First-principles data

r2SCAN on HSE06 geometries predicts that an O-site vacancy in polar orthorhombic HfO₂ in #29 (charge +1, spin 1/2, on the O site with 3 Hf at a mean 2.10 Å, about C1 symmetry, nucleus: Hf with 6 O at 2.01 to 2.22 Å, 3.95 Å from the atom with the most spin) (remark: hardly checked against measurements for such a metal; the electron may be partly the host's own; the orbital term is left out, and may be large; the isotropic part lacks core polarization) has an isotropic hyperfine coupling constant of ¹⁷⁷Hf of 54.2 MHz and a ¹⁷⁷Hf anisotropic hyperfine parameter b (A∥ = a + 2b) of 7.26 MHz.